[ωB97X-D3(BJ)] transition state of the gas-phase protolysis Ir(acac)(CO)2 + CH3SH → Ir(CH3S)(CO)2 + Hacac, singlet path; Hacac: acetylacetone (enol), acac: acetylacetonate: breaking Ir–O bond length = 2.05 Å, Mayer bond order of the breaking Ir–O bond = 0.39, breaking H–S bond length = 1.57 Å, Mayer bond order of the breaking H–S bond = 0.61, length of the forming Ir–S bond = 2.39 Å, Mayer bond order (MBO) of the Ir–S bond being formed = 0.64